TiRhPdCu [Pmmm], neutral Ti-on-Cu antisite, 32-atom cell by DFT (r2SCAN) -> density of states within about 0.4 eV of the Fermi level 0.547 states/eV per atom
(001)-oriented monoclinic ThNa2K2O4 surface [C2/m], film 14.2 angstroms in thickness by r²SCAN+D3(BJ)-ATM -> calculated band gap 2.07 eV
cubic Cr23C6 [Fm-3m], Be_Cr center (12-fold site), substitution level 1/23 by SevenNet-l3i5 (machine-learned potential) -> substitution energy -0.50 eV
WAs2 [C2/m], Br substituting for As (6-fold site), 4.17% Br by hybrid DFT (HSE06) -> density of states within about 0.4 eV of the Fermi level 0.305 states/eV per atom
Fe5Ni3B4 [Amm2], neutral Fe vacancy (site 4 of 4), 36-atom cell by hybrid DFT (HSE06) -> density of states within about 0.4 eV of the Fermi level 0.272 states/eV per atom, spin polarisation near the Fermi level -18.85 %, net spin moment of the cell 39.52 μB, largest spin moment on one atom 3.110 μB
PdTeI [P42/mmc], (001) surface, 8.4 Å film by HSE12 (remark: doubtful: it includes the strain energy of another functional's geometry) -> surface energy 0.16 J/m²
rhombohedral Mo4V3 [R-3], Vac_V (q = 0) center, Mo-rich case, periodic cell with 28 atoms by r²SCAN+SOC -> defect formation energy 3.49 eV
CaAgGe2, (010) film, about 8 Å thick (on the ordered crystal's own axes) by DFT (PBEsol) -> lattice constant a 4.347 Å, lattice constant b 9.221 Å, mean distance to the nearest neighbour 2.665 Å, height between the outermost atoms 6.694 Å
MnAl [Pm-3m] by DFT (PBEsol) -> lattice constant a 2.914 Å, density 5.496 g/cm³, mean distance to the nearest neighbour 2.524 Å, mean distance from Al to its 8 nearest neighbours 2.524 Å [measured: a = 2.98 Å (CsCl type); MnAl (τ (L1_0), P4/mmm): density = 5.2 g/cm³]
Y5CuGa4 [P4/mmm], (101) surface, 10.2 Å film by DFT (PBEsol) -> density of states within about 0.2 eV of the Fermi level 0.805 states/eV per atom
(110)-oriented orthorhombic Ni2Co2GeSi3 surface [Fmm2], film 11.0 angstroms in thickness by HISS -> density of states within about 0.2 eV of the Fermi level 0.124 states/eV per atom, largest spin moment on one atom 1.658 μB
(110)-oriented tetragonal Ni4Pd surface [I4/m], film 8.0 angstroms in thickness by SevenNet-l3i5 (machine-learned potential) -> surface energy 2.37 J/m²